DFT results

| Compound | Symmetry | System | Theory | Result |
|---|---|---|---|---|
| Nb3CrN4 | Imm2 | at 6 GPa | PBEsol | first-shell Nb bond distance (max.) 2.233 Å; dilatation ΔV/V -1.704 % |
| monoclinic NbPtS6Sn | Cm | -1.6% biaxial strain parallel to (010) | PBE+D3(BJ) | first-shell Nb bond distance (max.) 2.611 Å; strain along the (010) plane normal 0.639 % |
| orthorhombic NbV | Cmmm | -1.2% biaxial strain parallel to (010) | PBE | first-shell Nb bond distance (max.) 3.170 Å; strain along the (010) plane normal 1.452 % |
| orthorhombic NbSi2Ti | Pmmm | - | LDA | first-shell Nb bond distance (max.) 2.898 Å |
| orthorhombic aluminium niobate | Pbcn | +1.2% biaxial strain parallel to (001) | r²SCAN | first-shell Nb bond distance (max.) 2.120 Å; strain along the (001) plane normal -1.031 % |
| TiNbO4 | Cmmm | -2.25% uniaxial strain along [100] | PBEsol | first-shell Nb bond distance (max.) 2.035 Å; mean ε_trans 0.403 % |
| NbMoSe4 | Cm | -1.5% uniaxial strain along [100] | r2SCAN+D3(BJ) | first-shell Nb bond distance (max.) 2.587 Å; mean ε_trans 0.138 % |
| monoclinic As2Nb3P2Ta | Cm | +0.75% biaxial strain parallel to (010) | PBEsol | first-shell Nb bond distance (max.) 2.597 Å; strain along the (010) plane normal -0.698 % |